PBEsol on HSE06 geometries predicts that the complex formed by substitutional nitrogen on the oxygen site and a vacancy on the oxygen sublattice (N_O–V_O) in monoclinic ZrO2 [P2_1/c] (charge 0, spin 1/2, on the O site with 4 Zr at a mean 2.21 Å and the O site with 3 Zr at a mean 2.09 Å, about C1 symmetry, nucleus: Zr with 5 O at 2.09 to 2.18 Å and 1 N at 2.12 Å, 4.14 Å from the atom with the most spin) (remark: not checked against measurements) has a quadrupole interaction constant eQV_zz/h for zirconium-91 of -61.8 MHz.

r²SCAN with semicore states gives an O atom (bonded to 4 In at 2.16 to 2.41 Å) in amorphous ternary oxide containing indium and zinc in a mole ratio of 2 to 1 (defect-free, quenched sample 2) (remark: such values missed their lab check; a learned potential made the glass; the sign means little, as η is near 1) a C_Q (e²qQ/h) of ¹⁷O of 2.19 MHz.

r²SCAN+rVV10 predicts that MoCl5 adsorbed on a full inhibitor layer of benzaldehyde (bound by benzaldehyde → C7H5O* + ½ H2; 2.0 per nm²) on pristine Mo(110) (1.54 nm² cell) (remark: not checked against measurements) has an E_ads of the molecule (negative = bound) of -3.01 eV.

r²SCAN+rVV10 predicts that a wurtzite-type AlN(0001) layer contacted on both sides by grounded RuAl(110) electrodes (8 cation planes thick, CsCl-type RuAl strained to fit the film, abrupt single-domain model, at the interface that the polarization points away from) (remark: not checked against measurements; the electrode is strained by up to 6.2%; an electrode reconstructed) has a distance between the film's outermost cation plane and the first electrode plane of 2.52 Å, a first-layer buckling of the electrode of 0.31 Å, a total Bader charge in the interface-side half of the electrode slab of 5.30 e/nm², an average Bader charge of the film's outermost N atoms of -2.24 e and a furthest extent of the film's nitrogen beyond its last cation layer towards the electrode of 0.71 Å.